First-principles data

compound  symmetry  case  functional  result
Sr3AgSn3  C2/m  -  DFT-PBEsol  ρ 5.66 g cm⁻³; energy relative to competing phases 1 meV per atom; density of states at the Fermi level 0.30 per eV per atom
Sn4Ti6Zr  P6_3/mmc  -  r²SCAN+rVV10  ρ 6.65 g cm⁻³; energy relative to competing phases 59 meV per atom; cohesive energy 4.91 eV/atom; density of states at the Fermi level 0.57 per eV per atom
Zn3Ag2Pr  P6/mmm  -  DFT (r2SCAN)  ρ 8.15 g cm⁻³; energy relative to competing phases -1 meV per atom; density of states at the Fermi level 0.44 per eV per atom
V20Hf20C29O  C2/m  without spin polarization  DFT (r2SCAN)  ρ 9.75 g cm⁻³; cohesive energy 7.23 eV/atom; density of states at the Fermi level 0.441 per eV per atom
Rh3ErGe7  R-3c  -  DFT (r2SCAN)  ρ 8.92 g cm⁻³; energy relative to competing phases 22 meV per atom; density of states at the Fermi level 0.18 per eV per atom
Be2Ge2As3P  C2  -  r²SCAN+rVV10  ρ 4.58 g cm⁻³; energy relative to competing phases 3 meV per atom; cohesive energy 3.84 eV/atom
Ga2Mo2Nb  P4/mbm  -  r²SCAN+rVV10  ρ 9.08 g cm⁻³; cohesive energy 5.13 eV/atom; density of states at the Fermi level 0.598 per eV per atom
ZrCa3O5  I4/mcm  -  r²SCAN+rVV10  ρ 3.88 g cm⁻³; energy relative to competing phases 346 meV per atom; cohesive energy 6.13 eV/atom